First-principles data

r²SCAN run on NiPt3 [#12] (remark: metallic, and in good metals electrons carry most of the heat) finished: B/G ratio = 2.86, P-wave velocity VP = 4.39 km s⁻¹, vt = 2.14 km s⁻¹, average speed of sound = 2.41 km s⁻¹, Debye temperature = 294 K, minimum phonon thermal conductivity = 0.82 W/m-K